[detailed balance with unit sticking on rev-vdW-DF2] AlH2Br adsorbed on Al-terminated D023-ZrAl3(110) (remark: this method missed its lab check on binding energies): log10 of the desorption rate constant in s⁻¹ at 200 °C = -5.5, log10 of the desorption rate constant in s⁻¹ at 300 °C = -1.6, log10 of the desorption rate constant in s⁻¹ at 400 °C = 1.1
[ωB97X-D3(BJ)] the gas-phase ligand exchange Ir(acac)3 + BH3 → IrH(acac)2 + BH2OC(CH3)(CHC(CH3)(O)), acac: acetylacetonate: length of the reacting Ir–O bond in the first reactant = 2.01 Å, MBO(Ir–O) for the reacting bond in the first reactant = 1.12, Ir Hirshfeld charge (first reactant) = 0.36 e, length of the reacting B–H bond in the second reactant = 1.20 Å, MBO of the reacting B–H bond in reactant 2 = 0.98, B Hirshfeld charge (reactant 2) = 0.18 e
[r²SCAN+rVV10] bare Al(111), reaction WF5* → WF4* + F* (further dissociation; following WF6 → WF5* + F*; the grafted W is bonded to four Al of the surface), 1.10 nm² cell (remark: the starting surface has a lower form): d(W–F) at the TS (bond cleaved) = 2.77 Å, lower-bound estimate of the transition structure's imaginary frequency = 76 1/cm
[r²SCAN+rVV10] Ru substituting for Si at the coincidence interface of C54 TiSi2(001) with two sheets of graphene, substituting for Si 3.7 Å from the interface plane, one solute atom per 0.59 nm², matched at 1:4 surface cells, rotated by 0.1°, graphene strained by -2.8% and -3.4%, with a the shortest axis and c the longest (remark: not checked against measurements; an idealized interface, with no sites tried inside the graphene): E_seg vs. substitutional solute in bulk TiSi2 (E_seg < 0: segregation favored) = -0.79 eV
[rev-vdW-DF2] single ZrS2 sheet placed on a single polar sheet of CuGaP2Se6, √3×√3 on 1×1 cells, rotated by 30°, the polar layer strained to fit, the polar layer's dipole away from ZrS2, which lies on its side without the Cu (remark: not checked against measurements): energy of the ZrS2 valence-band top with respect to the polar layer's valence-band top = -0.637 eV, E_V − E_vac for ZrS2 (E_vac taken beneath the polar layer) = -6.178 eV, ΔE_C (ZrS2 − polar layer) = -0.343 eV, lowest conduction-band energy of ZrS2 referred to the vacuum on the polar-layer side of the heterostructure = -5.053 eV
[r²SCAN+rVV10 + SOC] In_Si defect in a free-standing WSi2N4 monolayer (remark: a shallow level, mostly set by the cell's size; depends on the cell's size; such values missed their lab check): (0/-) level relative to the valence band maximum = 0.41 eV, (0/-) level's depth below the conduction band minimum = 1.82 eV, Fermi-level position of the 0/-1 charge-state transition, with the vacuum level as zero = -4.80 eV
[harmonic transition-state theory on r²SCAN+rVV10//rev-vdW-DF2] N2O* dissociation to NO* + N* on CO/Mo(110) with 10.7 CO species/nm², 1.12 nm² cell (remark: the same calculation in rev-vdW-DF2 missed its lab check on clean surfaces' barriers; the barrier may be too high, as the path starts above the reactants' lowest state): log10 of the reverse rate constant in s⁻¹ at 300 °C, per site at unit coverages = -8.1
[TASK] Zn-on-Al substitutional defect near the amorphous Al2O3/amorphous In3GaZn2O8 heterointerface, 0.7 Å into the amorphous Al2O3 from interface 2, at a site bonded to 5 O (remark: one site in one model; one charge is only metastable; the glass itself may hold the carrier; the same calculation in HSE06 missed its lab check): 0/-1 trap level above the valence band edge of amorphous In3GaZn2O8 = -0.31 eV
[r²SCAN+rVV10 on rev-vdW-DF2 geometries] bare Ag(111) surface, ordered monolayer of the carboxylic acid C11H5F17O2 (R-COOH → RCOO* + ½ H2, R = 1H,1H,2H,2H-perfluorodecyl), 3.47 molecules per nm², 1 per cell (remark: this kind of calculation missed its lab check; such changes were mostly too negative): overlayer-induced change in work function ΔW = 1.56 eV
[HSE] amorphous Al2O3 on amorphous SiO2, O atom (bonded to 3 Si at 1.76 to 1.78 Å; 4.3 Å from the defect's centre; 3.0 Å into the amorphous SiO2 from the interface) at an O vacancy (charge +2; 4.8 Å into the amorphous SiO2 from the interface) in a stack (remark: one small model of the interface; atoms move off their sites): IAO partial charge on O in the ground state = -0.85 e
[transition-state theory on HSE06-D3(BJ)//r²SCAN+rVV10] H-covered Ge(111) surface, apart from the reacting sites, reaction F* + H* → HF(g) (recombinative desorption) at two neighbouring top atoms (Ge-F and Ge-H), 1.25 nm² cell (remark: r2SCAN+rVV10 missed its lab check on barriers): log10[k(300 °C)/s⁻¹] = -3.5, log10[k(400 °C)/s⁻¹] = -1.1, log10[k(500 °C)/s⁻¹] = 0.8
[r²SCAN+rVV10//rev-vdW-DF2] reaction SiIN(C(CH3)(NCH3))(CH3)* ⟶ SiN(C(CH3)(NCH3))(CH3)* + I* on a NiSi(010) slab terminated by Ni and Si (cell axes ordered b < a < c) (remark: the same calculation in rev-vdW-DF2 missed its lab check): E_a from the adsorbed reactant = 0.03 eV
[PBEsol on rescaled r²SCAN geometries] Al3Ir [P63/mmc], free-standing 0.95 nm diameter [2-1-10] nanowire, 20 atoms per repeat, as Al15Ir5 (remark: not checked against measurements): energy per atom relative to the bulk crystal at 0 K = 0.689 eV/atom, excess energy normalized by the nominal surface area at 0 K = 1.72 J/m2
[r²SCAN+rVV10] α-cristobalite SiO2(101) with 4.9 single silanols per nm², reaction O-Mn(EtCp)* + H2 → O-MnH* + EtCpH (co-reactant's ligand exchange; following O-H* + Mn(EtCp)2 → O-Mn(EtCp)* + EtCpH; the grafted Mn is bonded to one O and one OH of the surface), 1.63 nm² cell: Bader atomic charge Q(Mn) of the reacting atom in the transition-state structure = 1.33 e
[HSE] nitrogen dangling bond with two Al neighbours and one Ga neighbour plus an added F atom, near the interface of SiO2 grown on the polar faces of Al0.25Ga0.75N, 1.0 Å into the Al0.25Ga0.75N from interface 2, the N face, (000-1), of Al0.25Ga0.75N against SiO2 (remark: one site in one model; shallow levels aren't counted; a lower structure may be missing; the passivant doesn't stay bonded at the defect; the defect moves or rebonds away from this site): stable defect charge at E_F − E_V = 0, with E_V that of Al0.25Ga0.75N = 0.00 e, stable charge state at the CBM of Al0.25Ga0.75N = -2 e
[r²SCAN] Al_Sc at the Al3Sc(111)//Ru(0001) CSL interface, one antisite atom per 0.87 nm², matched at 3:13 surface cells, rotated by 16.1°, Ru strained by 2.7% and 2.7% (remark: this method missed its lab check; an idealized interface, with no sites tried inside the Ru; the conductor would break within itself first): Rice–Wang ΔW_sep per antisite atom, antisite on the Ru fracture surface, negative means embrittling = 0.62 eV, change in the work of separation per area (antisite atom on the Ru fracture surface) = 0.11 J/m²
[r²SCAN-D4//ωB97X-D3(BJ)] product complex of the gas-phase ligand exchange Al(CH3)F2 + Al(CH3)3 → Al(CH3)2F + Al(CH3)2F, singlet (remark: not checked against measurements): relative enthalpy at 298 K (vs. separated reactants) = -203.1 kJ mol⁻¹
[LAK on r²SCAN geometries] amorphous In-Ga oxide (In:Ga = 1:2), Ga atom (bonded to 4 O; 3.80 Å from the defect) at interstitial H (charge +1; as a hydroxyl; nearest metals Ga at 2.4 Å, In at 2.8 Å, Ga at 2.8 Å, In at 3.0 Å and Ga at 3.1 Å) (remark: such values missed their lab check; a learned potential made the glass): C_Q(⁷¹Ga) = 22.2 MHz
[r²SCAN] amorphous In-Ga-O with In:Ga = 1:5, O atom (bonded to 1 In and 2 Ga at 1.83 to 2.13 Å), defect-free, quenched sample 5 (remark: such values missed their lab check; a learned potential made the glass): NQCC C_Q for ¹⁷O = 5.08 MHz, asymmetry η_Q of the quadrupole coupling tensor = 0.82
[r²SCAN+rVV10 on rescaled PBEsol geometries] Ir [Fm-3m], Mn solute atom at the (111) surface, unreconstructed, with the B step (close-packed, with a triangular microfacet), on the vicinal (332) surface with terraces 12.5 Å wide, one Mn per 8.1 Å of step, relative to Mn in place of a top-layer Ir atom in the terrace's middle (remark: not checked against measurements; a single point with large forces left, so relaxing it would change the energy): substitutional site energy at a step-edge Ir position = -0.45 eV, relative energy of the solute on a first-layer Ir lattice site at the base of the step = 0.30 eV, site energy as a step-attached adatom (extra Ir atom referenced to the bulk) = -0.14 eV, site energy as a terrace adatom (extra Ir atom referenced to the bulk) = 0.55 eV
[r²SCAN] RhSi [Pnma], Mo substituting for Rh (Mo_Rh), rich limits set by the pure elements or spontaneous vacancies, ignoring other compounds (remark: not checked against measurements): heat of solution of bulk molybdenum at the Rh-rich limit = 1.99 eV, heat of solution of bulk molybdenum at the Si-rich limit = 0.30 eV
[LAK with a full core hole on r²SCAN geometries] amorphous phase of InGaZnO4 (3 K/ps quench), O atom (neighbours Ga at 1.91 Å (which has 5 O), In at 2.07 Å (5 O), In at 2.12 Å (5 O); 2.42 Å from the defect) at an O vacancy (charge +2; the missing O was bonded to 3 In and 1 Zn; nearest metals In at 2.2 Å, In at 2.3 Å, In at 2.6 Å, Zn at 2.7 Å and Ga at 3.1 Å), 1 eV broadening, energy scale calibrated to ZnO's measured peak (remark: not checked against measurements; a learned potential made the glass): oxygen K-edge photoabsorption cross section at peak 1 of 5 = 0.79 Mb, O K-edge XANES peak height (absolute cross section, 2nd of 5 peaks) = 0.78 Mb, photoabsorption cross-section σ at the 3rd of 5 O K-edge peaks = 0.76 Mb, photoabsorption cross-section σ at O K-edge peak 4 of 5 = 0.75 Mb, photoabsorption cross-section σ at O K-edge peak 5 of 5 = 0.37 Mb
[r²SCAN] amorphous indium gallium zinc oxide with an atomic ratio of In:Ga:Zn = 2:3:1, Ga atom (bonded to 4 O at 1.81 to 1.89 Å) (the highest in coupling of 3 such), defect-free, quenched sample 4 (remark: such values missed their lab check; a learned potential made the glass): C_Q(⁷¹Ga) = -13.2 MHz, asymmetry η_Q of the quadrupole coupling tensor = 0.39
[HSE] HfO2 [Pca21], Si–Y defect pair (Si_Hf–Y_Hf), charge 0, spin 1/2, about C1 symmetry, nucleus: O with 2 Hf at 1.99 to 2.05 Å and 1 O at 2.19 Å, with the most spin (remark: a lower, rearranged state exists; the electron may be partly the host's own): ¹⁷O HFC principal value A_ii (lowest in magnitude) = 50.5 MHz, intermediate-magnitude principal value of the ¹⁷O hyperfine tensor = 52.4 MHz, ¹⁷O principal hyperfine coupling constant (largest in magnitude) = -240 MHz, A_iso^core(¹⁷O) = 83.5 MHz
[rev-vdW-DF2//r²SCAN+rVV10] Si0.5Ge0.5(100)-2×1 with one F saturating the dangling bond of each dimer atom, etch step H(g) → H (on the site's neighbour Si), with the surface's Si-Si parted (the first reaction of H• near the Ge-Si back bond of (*Ge)(*Si)(*SiF)GeF), near the site: one Si that starts bonded to Si at 2.34, Si at 2.37, Si at 2.37 and Ge at 2.40 Å, 1.22 nm² cell (remark: not checked against measurements; one random arrangement of the alloy): reaction energy from separated reactants to product = -1.15 eV
[DD-r²SCAN] α-Al2O3, C substituting for Al (C_Al), net spin 0 μB at charge +1 and 1 μB at charge 0 (remark: such barriers missed their lab check, and real ones can be far lower): classical activation energy for electron capture at charge +1, from the CC diagram = 1.78 eV, Marcus barrier for electron capture in charge state +1 = 0.60 eV, classical hole capture barrier at charge 0 from the configuration coordinate diagram = 1.74 eV, E_b (Marcus), hole capture, q = 0 = 1.42 eV
[ωB97M-V/SMD//B3LYP-D4] first transition state in the aqueous cleavage of the Si-C bond of SiF3-CH2SiH3 (a cluster model of SiC or SiCO) by water (helped by NH3), 3 further explicit waters, etchant at 1 mol/L, associative path; at this point: Si-O forms and H transfer: WBI(Si–C_leaving) = 0.83, IAO net charge q(Si) of the central atom = 2.02 e, IAO partial charge of the leaving carbon atom = -1.16 e
[GGA-PBEsol] S diffusion along the Σ7 (21-30)[0001] symmetric tilt grain boundary in hcp Ru (remark: the same calculation in r2SCAN missed its lab check): migration energy of the S–vacancy pair on Ru sites along [0001] = 1.90 eV, migration energy of the S–vacancy pair on Ru sites along [4-510] = 3.19 eV, E_m(S_i) along [0001], interstitial or interstitialcy = 1.13 eV
[r²SCAN] amorphous In-Zn oxide (In:Zn = 1:5), In atom (bonded to 5 O; 2.71 Å from the defect) at an O vacancy (charge +2; the missing O was bonded to 1 In and 3 Zn; nearest metals Zn at 1.7 Å, Zn at 1.9 Å, Zn at 2.5 Å, In at 2.7 Å and Zn at 3.3 Å) (remark: not checked against measurements; a learned potential made the glass; includes a lasting rearrangement of the glass; without the cell's charged background, about 0.2 eV higher per unit of positive charge; with the core hole its sign may differ): initial-state indium 1s core-electron binding energy minus its mean value in the film without defects = 0.66 eV, defect-induced initial-state shift in the In 1s binding energy of the same atom = 0.46 eV
[r²SCAN] excess Ni atom in non-crystalline ZnSnO3, charge +3, mean over cells' lowest sites (remark: this method missed its lab check; a learned potential made the glass; charge or spin leaves the guest in some cells): NN distance around Ni = 1.90 Å
[optB86b-vdW on r²SCAN geometries] OsAl [Pm-3m], vacancy-mediated vanadium diffusion, on Al's site, paired with a vacancy of Al, rich limits set by the pure elements or spontaneous vacancies, ignoring other compounds (remark: the same calculation in r2SCAN missed its lab check; a lower, disordered structure isn't counted; diffusion in real samples may be far faster): activation energy for diffusion including vacancy formation in the osmium-rich limit = 6.68 eV, activation energy for diffusion including vacancy formation in the aluminum-rich limit = 7.41 eV
[DD-PBE0 on r²SCAN geometries] excess Sb atom in non-crystalline La2O3, charge +3, Fermi level at mid-gap, mean over cells' lowest sites (remark: not checked against measurements; a learned potential made the glass; the glass settled further in some cells; this method may prefer other sites): solution energy relative to an isolated Sb atom = -3.53 eV